First-principles data

Compound, Space group, Case, Functional, Remark, Result
TaNbCN, P3m1, 2 + 2 superlattice, MACE-MPA-0 (machine-learned potential), -, Voigt–Reuss–Hill shear modulus 113.7 GPa; Hill Young's modulus EH 305.9 GPa; maximum zone-centre phonon frequency ω_max of the modelled cell 549.5 1/cm; Poisson's ratio (Hill) 0.345; longitudinal sound velocity vl (polycrystalline) 6.601 km s⁻¹; polycrystalline transverse sound velocity 3.214 km s⁻¹
ScGaIn2O6, P-6m2, 1 + 1 superlattice, DFT (PBEsol), doubtful, orientationally averaged effective hole mass (harmonic average) 1.681 m_0
Ga₂NP, R3m, -, DFT (PBEsol), doubtful: it includes the strain energy of another functional's geometry, E_f -0.24 eV atom⁻¹
MoTe2, -, "sheet, two layers, parallel, Te over Te", vdW-DF-cx, -, ionization potential 4.98 eV
In₃NPSb, P3m1, -, PBE+D3(BJ), -, density of states within about 0.4 eV of the Fermi energy 0.211 states/eV per atom
ordered Ta₀.₅Nb₀.₅N, Imm2, 1/1 SL, MACE-MPA-0 (machine-learned potential), -, compression modulus 337 GPa
AlIn₂GaN₄ (aluminum indium gallium nitride), Pm, 2/2 SL, DFT (PBE), -, ρ 5.887 g/cm^3; ⟨dNN⟩ 1.993 Å; lattice constant a 5.869 Å; unit-cell parameter b 3.361 Å; c lattice constant 10.94 Å; β (conventional cell) 90.55 degrees
HSi₃, -, 2D slab, PBE0@PBE, -, computed electronic band gap 2.16 eV
CHfOTi, R3m, -, r2SCAN meta-GGA, -, density of states within about 0.4 eV of the Fermi energy 0.356 states/eV per atom
CdCl2, -, "sheet, two layers, turned 180°, Cl over Cd", r2SCAN+D3(BJ), -, electron affinity 3.89 eV
MgZnCd₂Se₄ (magnesium zinc cadmium selenide), Pc, 2/2 SL, MACE-MPA-0+D3(BJ) (machine-learned potential), -, E_f -0.76 eV atom⁻¹
ordered PdSi₀.₅Ge₀.₅, Pmc2₁, 1/1 SL, rVV10, doubtful: it includes the strain energy of another functional's geometry, E_f -0.38 eV atom⁻¹